TiMnIrGe [F-43m, #216], (111)-oriented surface, terminated by Mn over Ge; r2SCAN; work function φ 3.58 eV
A15 V3Au [Pm-3n], (110) surface, ending in half a plane of Au over V; r2SCAN; work function φ 4.22 eV
Cr5Se8 [C2/m, #12], (001)-oriented surface, terminated by 2 Se over 3 Cr; r2SCAN; work function φ 5.52 eV
CaNiAs [P-6m2, #187], (10-11)-oriented surface, terminated by Ni over Ca; r2SCAN; work function φ 3.63 eV
γ′-Ni3Al [Pm-3m], (110) surface, ending in NiAl over 2 Ni; r2SCAN; work function φ 4.27 eV
Hf2Co2Ir2GaAl [P-4m2], (001) surface, ending in HfGa over CoIr; r2SCAN; work function φ 3.64 eV
Ti5Si2C3 [R-3m], (0001) surface, ending in Si over Ti and C; r2SCAN; work function φ 5.06 eV
ZrTa4Nb5 [P4/mmm, #123], (001)-oriented surface, terminated by Nb over Ta; r2SCAN; work function φ 3.59 eV
C14 SrMg2 [P63/mmc], (0001) surface, ending in 3 Mg over Sr; r2SCAN; work function φ 3.63 eV
Dy2MgGe2 [P4/mbm, #127], (001)-oriented surface, terminated by MgGe2 over 2 Dy; r2SCAN; work function φ 4.27 eV
double perovskite Sr2LuIrO6, (010)-oriented surface, terminated by O over O; r2SCAN; work function φ 4.33 eV
YPd5As [P4/mmm, #123], (101)-oriented surface, terminated by Pd over Pd and YAs; r2SCAN; work function φ 4.16 eV